{"compound": "clean Mo(110) surface", "system": "surface Mo atom (bonded to H and 10 Mo, and to Si of the adsorbate; level with the adsorbate-free surface's top heavy atom; one of 3 alike) beside intact adsorbed SiH4, coverage 0.89 per nm²", "method": "r2SCAN on r2SCAN+rVV10 geometries", "remark": "partly dissociated, with a bond stretched by over 18%; at best metastable, as a reacted form is lower", "atoms-in-molecules (AIM) charge on Mo in the ground state [e]": 0.14, "Q_Bader of Mo (final state, incl. core-hole charge) [e]": -0.35}